Simulation summary

With r2SCAN+rVV10, we obtain for NiNbRb2S4 (Fddd, No. 70) a mean Bader atomic volume of rubidium of 28.4 Å3, a mean Bader atomic volume of nickel of 13.3 Å3, a mean Bader atomic volume of niobium of 14.2 Å3 and a mean Bader atomic volume of sulfur of 33.3 Å3. With r2SCAN meta-GGA, we obtain for In9Fe2Ca (P6/mmm, No. 191) a mean Bader atomic volume of calcium of 18.7 Å3, a mean Bader atomic volume of iron of 15.3 Å3 and a mean Bader atomic volume of indium of 25.9 Å3. With r2SCAN+rVV10, we obtain for MnBa2Te3 (Pnma, No. 62) a mean Bader atomic volume of barium of 29.1 Å3, a mean Bader atomic volume of manganese of 16.4 Å3 and a mean Bader atomic volume of tellurium of 47.8 Å3. With r2SCAN meta-GGA, we obtain for Pt4Tm3 (R-3, No. 148) a mean Bader atomic volume of thulium of 13.8 Å3 and a mean Bader atomic volume of platinum of 23.8 Å3. Calculations on C17H18O3 (P-1) with r2SCAN+rVV10 yield a mean Bader atomic volume of carbon of 9.5 Å3, a mean Bader atomic volume of hydrogen of 6.5 Å3 and a mean Bader atomic volume of oxygen of 15.5 Å3. Calculations on Al2Co9Y (P4/mbm, No. 127) with r2SCAN meta-GGA yield a mean Bader atomic volume of yttrium of 13.9 Å3, a mean Bader atomic volume of cobalt of 13.6 Å3 and a mean Bader atomic volume of aluminum of 7.7 Å3. With r2SCAN meta-GGA, we obtain for Ca8N4Se (F-43m, No. 216) a mean Bader atomic volume of calcium of 16.2 Å3, a mean Bader atomic volume of nitrogen of 24.7 Å3 and a mean Bader atomic volume of selenium of 46.7 Å3. With r2SCAN meta-GGA, we obtain for PdZnAg2F6 (P2_1/c, No. 14) a mean Bader atomic volume of silver of 18.3 Å3, a mean Bader atomic volume of zinc of 8.4 Å3, a mean Bader atomic volume of palladium of 15.6 Å3 and a mean Bader atomic volume of fluorine of 12.2 Å3. Calculations on Sn2Pt4SrBa (P-6m2, No. 187) with r2SCAN meta-GGA yield a mean Bader atomic volume of barium of 27.9 Å3, a mean Bader atomic volume of strontium of 19.7 Å3, a mean Bader atomic volume of platinum of 26.5 Å3 and a mean Bader atomic volume of tin of 22.8 Å3. Calculations on FeCoP4O12 (C2/c, No. 15) with r2SCAN+U yield a mean Bader atomic volume of cobalt of 9.0 Å3, a mean Bader atomic volume of iron of 9.7 Å3, a mean Bader atomic volume of phosphorus of 2.8 Å3 and a mean Bader atomic volume of oxygen of 15.5 Å3. With r2SCAN meta-GGA, we obtain for Ag3Ni2O4 (P63/mmc) a mean Bader atomic volume of silver of 16.3 Å3, a mean Bader atomic volume of nickel of 7.5 Å3 and a mean Bader atomic volume of oxygen of 10.2 Å3. With r2SCAN meta-GGA, we obtain for Ni2MnCr (I4/mmm, No. 139) a mean Bader atomic volume of chromium of 10.6 Å3, a mean Bader atomic volume of manganese of 11.0 Å3 and a mean Bader atomic volume of nickel of 12.7 Å3. Calculations on Cs2TlTeSe (P21/m) with r2SCAN+rVV10 yield a mean Bader atomic volume of cesium of 39.8 Å3, a mean Bader atomic volume of thallium of 30.4 Å3, a mean Bader atomic volume of tellurium of 51.6 Å3 and a mean Bader atomic volume of selenium of 45.1 Å3. Calculations on ordered Hf0.75Ti0.25C (Cmmm, No. 65) with r2SCAN meta-GGA yield a mean Bader atomic volume of hafnium of 10.9 Å3, a mean Bader atomic volume of titanium of 8.4 Å3 and a mean Bader atomic volume of carbon of 13.6 Å3. Calculations on PbPd2Pr2 (P4/mbm, No. 127) with r2SCAN meta-GGA yield a mean Bader atomic volume of praseodymium of 21.0 Å3, a mean Bader atomic volume of palladium of 24.6 Å3 and a mean Bader atomic volume of lead of 32.2 Å3. Calculations on SrMnOS (Cmc21) with r2SCAN meta-GGA yield a mean Bader atomic volume of strontium of 18.3 Å3, a mean Bader atomic volume of manganese of 13.5 Å3, a mean Bader atomic volume of oxygen of 16.7 Å3 and a mean Bader atomic volume of sulfur of 32.0 Å3. Calculations on PaSr2N3 (Fddd, No. 70) with r2SCAN meta-GGA yield a mean Bader atomic volume of strontium of 17.6 Å3, a mean Bader atomic volume of protactinium of 17.2 Å3 and a mean Bader atomic volume of nitrogen of 17.1 Å3. Calculations on SnAu2Ba2P (P-6m2, No. 187) with r2SCAN meta-GGA yield a mean Bader atomic volume of barium of 27.6 Å3, a mean Bader atomic volume of gold of 30.1 Å3, a mean Bader atomic volume of tin of 31.6 Å3 and a mean Bader atomic volume of phosphorus of 27.6 Å3. With r2SCAN meta-GGA, we obtain for Ga3Au2Sr2 (C2/m, No. 12) a mean Bader atomic volume of strontium of 20.7 Å3, a mean Bader atomic volume of gold of 31.8 Å3 and a mean Bader atomic volume of gallium of 22.4 Å3. Calculations on Zn2CuNi3 (P4/mmm, No. 123) with r2SCAN meta-GGA yield a mean Bader atomic volume of nickel of 11.7 Å3, a mean Bader atomic volume of copper of 11.0 Å3 and a mean Bader atomic volume of zinc of 11.0 Å3. Calculations on CaSb2S4 (C2, No. 5) with r2SCAN+rVV10 yield a mean Bader atomic volume of calcium of 13.9 Å3, a mean Bader atomic volume of antimony of 23.0 Å3 and a mean Bader atomic volume of sulfur of 29.3 Å3. With r2SCAN meta-GGA, we obtain for V8Ge2C3N3 (P-3m1) a mean Bader atomic volume of vanadium of 8.4 Å3, a mean Bader atomic volume of germanium of 18.6 Å3, a mean Bader atomic volume of carbon of 10.6 Å3 and a mean Bader atomic volume of nitrogen of 10.3 Å3. Calculations on CoSn2F6·6H2O (P-1) with r2SCAN+U+rVV10 yield a mean Bader atomic volume of cobalt of 9.3 Å3, a mean Bader atomic volume of tin of 25.7 Å3, a mean Bader atomic volume of oxygen of 18.0 Å3, a mean Bader atomic volume of hydrogen of 1.6 Å3 and a mean Bader atomic volume of fluorine of 16.1 Å3. Calculations on AgZr7 (Fm-3m, No. 225) with r2SCAN meta-GGA yield a mean Bader atomic volume of zirconium of 21.9 Å3 and a mean Bader atomic volume of silver of 25.5 Å3.